Computed values

According to LAK on r2SCAN geometries, an H atom (of a hydroxyl; nearest O at 0.986 and 1.78 Å; its O has Zn at 2.04 Å (which has 4 O), In at 2.29 Å (6 O), In at 2.45 Å (6 O)) at interstitial H (charge -1; as a hydroxyl; nearest metals Zn at 2.4 Å, Ga at 2.7 Å, In at 2.8 Å, In at 2.9 Å and Zn at 3.3 Å) in InGaZnO4 in the amorphous phase (remark: such values missed their lab check, which had only other elements; a learned potential made the glass; metals trap two of the electrons, and in HSE06 such forms are almost never as stable as charge +1; includes a lasting rearrangement of the glass) has a C_Q(²H) of 0.229 MHz and a ηQ of 0.04.